Computed values

Compound  System  Method  Remark  E(+1/-1) − E_v, orthorhombic Hf₀.₅Zr₀.₅O₂ [eV]
interstitial H near the interface of orthorhombic Hf0.5Zr0.5O2(100) on amorphous Al2O3  3.6 Å into the amorphous Al2O3 from interface 1, bonded to 1 O at charge +1, bonded to 2 Al at charge -1  HISS  one site in one model; includes a wider rearrangement of the stack; the same calculation in HSE06 missed its lab check  4.72